Task: estimate the r2SCAN+rVV10 result for an isolated Ru adatom on α-cristobalite SiO2 (101) at 4.9 Cl per nm² (unreacted with the surface) (remark: this method missed its lab check; may include a change of the surface itself; rests on an intact structure that is metastable against reacting with the surface).
Answer: adatom adsorption energy vs. free atom, sign chosen so that positive means bound 0.91 eV